1. amorphous oxide of In and Ga in the atomic ratio 1:2, O atom (bonded to 3 Ga; to 1 In and 2 Ga without the defect; 2.62 Å from the defect) at interstitial H (charge -1; as a hydroxyl; nearest metals Ga at 2.4 Å, Ga at 2.6 Å, In at 2.7 Å, Ga at 2.9 Å and In at 2.9 Å): LAK on r2SCAN geometries (remark: such values missed their lab check; a learned potential made the glass; metals trap two of the electrons, and in HSE06 such forms are almost never as stable as charge +1; includes a lasting rearrangement of the glass) ¹⁷O quadrupolar coupling constant C_Q 4.13 MHz
2. 4H-CSi in P6_3mc, Al-on-Si substitution neighboring an Al-on-Si substitution, on the quasi-cubic site of Si and the quasi-cubic site of Si, net spin 2 μB at charge 0 and 1 μB at charge -1, in a metastable form at charge -1: DD-r2SCAN (remark: the spin is unsure; such values missed their lab check) relaxation energy in charge state 0, from the equilibrium geometry of charge state -1 0.12 eV, HR factor, q = 0, starting at the q = -1 geometry 1.4, effective vibrational energy ħΩ of the charge 0 state along the 0/-1 configuration coordinate 50 meV, relaxation energy in charge state -1, from the equilibrium geometry of charge state 0 0.14 eV, HR factor, q = -1, starting at the q = 0 geometry 1.6, effective vibrational energy ħΩ of the charge -1 state along the 0/-1 configuration coordinate 60 meV
3. H-covered Ge(110), reaction GeH3SiH3(g) + H* → GeH3* + SiH4(g) (exchange with a surface group; the molecule's Ge atom gives one of its own H atoms to the leaving group, and takes the surface's) at a surface Ge atom, 1.36 nm² cell: ωB97M-V//r2SCAN+rVV10 with a CCSD(T) cluster correction (remark: not checked against measurements) pre-reaction adsorption energy, negative when bound -0.31 eV, reaction energy with both reactants and products at infinite separation -0.43 eV, reaction energy from separated reactants to adsorbed products, before desorption -0.62 eV, product desorption energy 0.18 eV
4. m-O2Zr, C-on-O substitution, threefold O site, charge -2, no free-carrier scattering, 1e20 defects/cm³, 300 K, relaxation-time approximation: r2SCAN + T-matrix and Boltzmann transport (remark: this method missed its lab check on dopants that give free carriers; the defect's scattering is probably a little low; the host's anharmonic force constants fit less well than usual) 50% accumulation frequency of the lattice thermal conductivity 2.8 THz, phonon MFP at 50% thermal conductivity accumulation 25 nm
5. (2×2)-O_hcp/Ru(0001) at θ_O = 0.25, Cl atom (bonded to S; one of 2 alike) of intact adsorbed SOCl2, coverage 0.99 per nm²: r2SCAN+rVV10 (remark: at best metastable, as a reacted form is lower) Cl–S bond length 2.10 angstrom, height above the topmost non-hydrogen atom of the adsorbate-free surface 3.2 angstrom
6. reconstructed α-cristobalite SiO2(101) bearing NH2, after adsorption of 4.9 HF/nm², 1.63 nm² cell: r2SCAN+rVV10 (remark: the surface is metastable, as it has a lower form) pre-modification mean Bader charge of surface Si that becomes bonded to 1 added F 3.33 e, mean Bader charge of surface Si bonded to 1 added F, after modification 3.37 e, dbb(Si–O), mean over intact back bonds, before modification, surface Si bonded to 1 added F 1.622 angstrom, average backbond length to O after the modification for surface Si bound to 1 of the added F (intact backbonds only) 1.606 angstrom
7. bare monoclinic HfO2(-111), C atom (bonded to 2 H and 2 C; one of 2 alike) of intact adsorbed BuSH, coverage 0.76 per nm²: r2SCAN ΔSCF on r2SCAN+rVV10 geometries (remark: its lab check passed, but had no case like this) C 1s binding energy (referenced to the vacuum level of the adsorbate-free surface, calibrated to one measured line) 289.94 eV
8. gaseous Ni(CO)3(NCMe), name: (acetonitrile)tricarbonylnickel: binary-encounter-Bethe (BEB) theory on G0W0 levels//ωB97X-D3(BJ) (remark: not checked against measurements) electron-impact total ionization cross section (TICS) at 8 eV 0.144 Å², electron-impact total ionization cross section (TICS) at 10 eV 0.762 Å², electron-impact total ionization cross section (TICS) at 12 eV 1.37 Å², electron-impact total ionization cross section (TICS) at 15 eV 2.39 Å², electron-impact total ionization cross section (TICS) at 20 eV 5.91 Å², electron-impact total ionization cross section (TICS) at 30 eV 11.9 Å²
9. InN (space group P6_3mc) doped with 4.5×10²⁰ cm⁻³ of Ge replacing 1.39% of the In atoms, periodic array of neutral dopants, at the undoped r2SCAN lattice, no spin-orbit coupling: r²SCAN (remark: the same calculation in HSE06 missed its lab check) increase in the optical gap ΔEg,opt (undoped host, rigid bands, equal electron density) 1.357 eV, electron optical mass (pristine host, rigid-band model, same carrier concentration) 0.334 m_e, unscreened plasma energy of the undoped host in the rigid-band approximation at the same electron concentration 1.36 eV
10. yttrium at the [1-10] tilt Σ3 (112) symmetric coincidence-site-lattice grain boundary in BCC Mo, one solute atom per 0.73 nm²: RPBE (remark: only its sign in r2SCAN was checked against measurements) Rice-Wang change in cleavage work per impurity atom (negative when embrittling), impurity at its minimum-energy site on either cleaved surface -2.56 eV
11. amorphous oxide of In and Zn in the atomic ratio 2:1, Zn atom (bonded to 4 O; 2.84 Å from the defect) at an O vacancy holding two H (charge +2; as one H on metal and a hydroxyl; the missing O was bonded to 4 In; nearest metals In at 1.9 Å, In at 2.4 Å, In at 2.5 Å, In at 2.9 Å and Zn at 3.5 Å): LAK on r2SCAN geometries (remark: such values missed their lab check; a learned potential made the glass) ⁶⁷Zn C_Q 23.7 MHz
12. cubic AsGa, interstitial Fe, charge +2, spin 2, about C3v symmetry: PBEsol on HSE06 geometries summed spin population Σρ(As) 0.85 electrons, summed spin population Σρ(Fe) 2.92 electrons, summed spin population Σρ(Ga) 0.23 electrons
13. O-vacancy defect in a-In-Ga-Zn-O of metal composition In:Ga:Zn = 3:1:2 (atomic), mean over sites: HISS + transition-state theory with r2SCAN prefactors (remark: a learned potential made the glass; not checked against measurements; only 9 of 28 sites gave a value; in r2SCAN it would probably ionise first at most sites; a larger cell would probably lower r2SCAN's barrier at most sites) log10 of the vacancy hop rate (s⁻¹), lowest-barrier hop, charge state 0, 100 °C -15.2, log10 of the vacancy hop rate (s⁻¹), lowest-barrier hop, charge state 0, 250 °C -6.8, log10 of the vacancy hop rate (s⁻¹), lowest-barrier hop, charge state 0, 400 °C -2.1
14. HfO4Si in I4_1/amd, La-on-Hf substitution neighboring a Ti-on-Hf substitution, charge +1, spin 1, about C1 symmetry, nucleus: Si with 4 O at 1.60 to 1.64 Å, 1.64 Å from the atom with the most spin: HSE06 (remark: the isotropic part lacks core polarization) ²⁹Si isotropic hf coupling (Axx + Ayy + Azz)/3 13.4 MHz, silicon-29 dipolar hyperfine coupling constant (A∥ − A_iso)/2 -0.57 MHz
15. aqueous cleavage of the Si-C bond of SiF3-CH=CH2 (a cluster model of a low-k film, as made or after a plasma) by water, 3 further explicit waters, in pure water, an alternative to the lowest path found, associative path: ωB97M-V/C-PCM//B3LYP-D4 (remark: this method missed its lab check) ΔG‡ at 25 °C (maximum rise in G from the reactants or any prior minimum) 130.3 kJ mol⁻¹
16. gaseous CuF(NH2), name: amidofluorocopper: G0W0@ωB97X-D3(BJ)//ωB97X-D3(BJ) (remark: not checked against measurements) EB of occupied level 1 (numbered from the HOMO, degenerate levels grouped) 10.7 eV, EB of occupied level 2 (numbered from the HOMO, degenerate levels grouped) 10.8 eV, EB of occupied level 3 (numbered from the HOMO, degenerate levels grouped) 11.1 eV, EB of occupied level 4 (numbered from the HOMO, degenerate levels grouped) 11.1 eV, EB of occupied level 5 (numbered from the HOMO, degenerate levels grouped) 11.3 eV, EB of occupied level 6 (numbered from the HOMO, degenerate levels grouped) 11.6 eV
17. w-AlN, B-on-Al substitution neighboring a Si-on-Al substitution, charge 0, spin 1/2, about C1 symmetry, nucleus: Al with 4 N at 1.88 to 1.94 Å and 1 B at 2.46 Å, 2.46 Å from the atom with the most spin: PBEsol on HSE06 geometries quadrupole coupling constant CQ(²⁷Al) -2.00 MHz, spin density integrated over the atom's Voronoi cell 0.068 electrons
18. polar orthorhombic (Pca21) HfO2 with Y on 6.25% of the cation sites and H on 3.12% of the anion sites, stress-free, one quasi-random Hf30Y2O62H2 cell, single domain, axis 1 the long one and 3 along the polarization as counted from fluorite: r2SCAN+rVV10 (remark: not checked against measurements) elastic tensor component C11 391 GPa, elastic tensor component C22 403 GPa, elastic tensor component C33 394 GPa, elastic tensor component C23 132 GPa, elastic tensor component C13 116 GPa, elastic tensor component C12 153 GPa
19. W(110) bearing 0.5 ML O at threefold hollow sites in a (2×1) arrangement, band of the symmetric C-H stretch of CH3 bonded to N (one mode per cell) at the reacting site after the step SiMe3(NMe2) → SiMe3* + NMe2*, 1.1 nm² cell: rev-vdW-DF2 (remark: not checked against measurements; the product may have lower forms) IR band intensity per simulation cell (electric field along the surface normal) 3.9 km/mol
20. pristine Ir(111), Zr atom (bonded to 4 N, and to 2 Ir of the surface) of intact adsorbed Zr(NEtMe)4, coverage 0.63 per nm²: RPBE ΔSCF on r2SCAN+rVV10 geometries (remark: its lab check passed, but had no case like this; its calibration, in a metal, may not carry over; less sure for a transition metal in a compound) Zr 3d5/2 BE (vs. EF, one-point calibration to experiment) 180.04 eV
21. initially bare tetragonal SrTiO3(001), TiO2-ended, after replacing 5.0 O per nm² by 2 F each, 1.21 nm² cell: r2SCAN+rVV10 (remark: a rebuilt layer, which a real surface needn't reach; from a provisional projection; the slab may be too thin) mean ICOHP of the intact Sr–O back bonds before modification, for surface Sr bonded to 1 F of the added atoms -0.57 eV, ⟨ICOHP⟩ of intact Sr–O backbonds, after modification, surface Sr with 1 added F -0.54 eV
22. NTa in P-6m2, interstitial Mg: optB86b-vdW on r2SCAN geometries (remark: not checked against measurements) dissolution energy of Mg, referenced to bulk Mg 9.84 eV
23. first TS of Si-N bond scission by the HF2⁻ ion in aqueous solution (Si(NH2)2(OH)-NHSiH3 cluster model of silicon nitride), 6 further explicit waters, etchant at 1 mol/L, associative path; at this point: Si-F forms: B3LYP-D4/C-PCM Si–N distance to the leaving group 1.705 angstrom, imaginary frequency magnitude 130 cm^-1, forming Si–F bond distance 2.332 angstrom, bond angle between the attacking and departing groups 80 degrees
24. dissociation of adsorbed SiHI2 into adsorbed SiI2 and H on the F-covered, Si-terminated Mo3Si(110) surface (14.8 F nm⁻²), 1.35 nm² cell: RPBE//rev-vdW-DF2 (remark: the layer has a lower arrangement that the search missed; the surface itself rearranges; the layer rearranges into a higher form than its reference, and a lower one may exist; may include a further rebuilding of the surface) change in transition-state energy from the clean surface, with both energies relative to the gas 2.36 eV
25. gas-phase dissociative ionization e⁻ + VCpF → VCp⁺ + F + 2 e⁻: B2GP-PLYP-D3(BJ)//ωB97X-D3(BJ) (remark: not checked against measurements) reaction threshold energy from thermochemistry at 0 K 12.25 eV
26. anatase TiO2 with 1 Y for Ti and 1 interstitial Li in 16 formula units, lowest arrangement found, stress-free, space group P1, the ideal anatase cell's axes a ≤ b: PBEsol (remark: not checked against measurements) a 3.808 angstrom, cell length b 3.825 angstrom, unit cell parameter c 9.619 angstrom, V/Z 35.03 Å^3, largest deviation of α, β or γ from 90° 0.1 degrees
27. ZrSiO4 in I41/amd, F on O's site next to P on Si's site, charge -1, spin 1/2, about C1 symmetry, nucleus: Zr with 1 F at 2.10 Å and 7 O at 2.17 to 2.33 Å, 3.47 Å from the atom with the most spin: HSE06 (remark: hardly checked against measurements for such a metal; this charge is never the stable one; much of the isotropic part may be the PAW potential's error; the isotropic part is numerically unsure by about 3 MHz; the orbital term is left out, and may be large; the isotropic part lacks core polarization) ⁹¹Zr isotropic hyperfine coupling constant 36.6 MHz
28. wurtzite GaN, As-on-N substitution neighboring a Mn-on-Ga substitution, charge +1, spin 3/2, about Cs symmetry, nucleus: N with 1 Mn at 1.90 Å and 3 Ga at 1.98 Å, 1.9 Å from the atom with the most spin: PBEsol on HSE06 geometries ¹⁴N Fermi contact hyperfine constant -2.45 MHz, ¹⁴N dipolar HFCC A_dip (A∥ = A_iso + 2A_dip) -1.52 MHz, ¹⁴N NQCC 0.73 MHz, spin density integrated over the atom's Voronoi cell 0.008 electrons
29. amorphous In-Zn oxide (In:Zn = 1:1), O atom (of a hydroxyl; neighbours In at 2.17 Å (which has 5 O), Zn at 2.18 Å (5 O), In at 2.36 Å (5 O); H at 0.985 Å; 0.98 Å from the defect) at interstitial H (charge -1; as a hydroxyl; nearest metals Zn at 2.5 Å, Zn at 2.5 Å, In at 2.6 Å, In at 2.9 Å and In at 3.1 Å): r²SCAN (remark: such values missed their lab check; a learned potential made the glass; it may ionize in a larger cell; metals trap two of the electrons, and in HSE06 such forms are almost never as stable as charge +1; includes a lasting rearrangement of the glass) ¹⁷O quadrupolar coupling constant C_Q -4.89 MHz, electric field gradient asymmetry parameter 0.36
30. aqueous cleavage of the Si-N bond of the silicon oxynitride cluster model Si(OSiH3)2(NH2)-NHSiH3 by HF with H3PO4, 3 further explicit waters, etchant at 1 mol/L, its parts already together, associative path: LC-ωPBE-D3(BJ)/SMD//B3LYP-D4 (remark: this method missed its lab check; in ωB97M-V/SMD it lies below a neighboring minimum, so is no barrier from that side) ΔG_rel(TS6) vs. separated reactants, H transfer, 25 °C -50.5 kJ mol⁻¹
31. amorphous In-Ga-Zn-O (In:Ga:Zn = 1:3:2), Ga atom (neighbours O at 1.83, 1.83, 1.85 and 1.95 Å; nearest metal Ga at 2.95 Å; 2.27 Å from the defect) at interstitial H (charge +1; as a hydroxyl; nearest metals Ga at 2.3 Å, Zn at 2.4 Å, Zn at 2.5 Å, Zn at 2.7 Å and Ga at 2.9 Å): r2SCAN ΔSCF (remark: not checked against measurements; a learned potential made the glass; includes a lasting rearrangement of the glass; without the cell's charged background, about 0.2 eV higher per unit of positive charge) Ga 2p binding energy relative to the average for gallium in the defect-free film 0.59 eV
32. O migration toward the Ni/Si-terminated (010) face of NiSi from just beneath it, axes b < a < c, the most weakly bound atom of an adsorbed layer of 5.2 O atoms/nm² (3 per cell), with the others left on the surface, from its most stable site 2.15 to 4.3 Å deep to that up to 2.15 Å deep: r2SCAN+rVV10 on rescaled rev-vdW-DF2 geometries (remark: not checked against measurements; metastable, as a structure with a displaced host atom lies lower; a whole plane shifted sideways, so it may depend on the slab's size; the saddle leads to a state with a displaced host atom; not the effective barrier, as the route passes a lower minimum that would trap the atom) energy of the saddle point relative to the starting site, without zero-point energy 0.63 eV